Calculated properties

1. (100)-oriented tetragonal HfO$_2$ film (P42/nmc) sandwiched between short-circuited tantalum-terminated TaN(111) electrodes, 8 cation planes thick, clamped to the polar phase's lattice, pseudocubic indices, fourfold axis in the plane along the polar phase's long axis, rock-salt TaN strained to fit the film, abrupt single-domain model: spin-polarized r2SCAN+rVV10 on geometries relaxed without spin (remark: not checked against measurements; an electrode reconstructed; an electrode reconstructed in the reference capacitor) total energy of the capacitor minus that of its polar-film counterpart 116 meV per formula unit